Simulation summary

crystal	system	theory	remark	result
freestanding HfO2 membrane with (100) faces and 6 cation layers, derived from the antipolar orthorhombic Pbca polymorph	top and bottom surfaces each with 2 additional O bonded as peroxide per 26 Å² in-plane cell, indices in the 10.0 × 5.2 × 5.0 Å basis	r²SCAN+rVV10	the same calculation in HSE06 missed its lab check; the k-mesh can miss a band edge	depth of the bulk valence band maximum below the higher of the two surface vacuum levels 9.71 eV; ionisation potential from the bulk valence band maximum at the lower-vacuum-level face 8.39 eV
unsupported 6-cation-layer ZrO2 (010) slab cleaved from the monoclinic P21/c phase	H2O adsorbed on both faces, 1 per 27 Å² on each	one-shot HSE06 on r²SCAN+rVV10 orbitals and geometries	not checked against measurements; sensitive to the arrangement of H; the k-mesh can miss a band edge	ionization energy of the surface with the higher vacuum level 7.89 eV; ionization energy of the surface with the lower vacuum level 7.62 eV; electron affinity (EA) at the higher-vacuum-level face 2.35 eV; electron affinity (EA) on the lower-vacuum-level side 2.09 eV; theoretical electronic band gap (counting any surface states) 5.54 eV
free-standing (101) slab of nonpolar orthorhombic (Pbcn) Hf0.5Zr0.5O2 with 8 cation layers	hkl relative to a 4.9 Å × 5.7 Å × 5.2 Å cell, alternating Hf and Zr cation planes, unpassivated	one-shot HSE06 on r²SCAN+rVV10 orbitals and geometries	not checked against measurements; it may have no barrier to the lower form; only metastable; the k-mesh can miss a band edge	ionization energy of the surface with the higher vacuum level 7.56 eV; ionization energy of the surface with the lower vacuum level 6.64 eV; electron affinity (EA) at the higher-vacuum-level face 2.78 eV; electron affinity (EA) on the lower-vacuum-level side 1.86 eV; theoretical electronic band gap (counting any surface states) 4.78 eV